Calculated properties

According to an optimally tuned hybrid (PBE-based), BaSr3Ti4O12 (I4mm) has a tuned amount of Fock exchange in the short range of 22.6 % and a spread of the Wannier function used for tuning of 1.40 Å². At the the RPA on a reaction (on r2SCAN's orbitals) level, rocksalt cadmium monoxide (reaction: release_O2) shows a ΔE_RPA for O₂ evolution of 5.04 eV per molecule.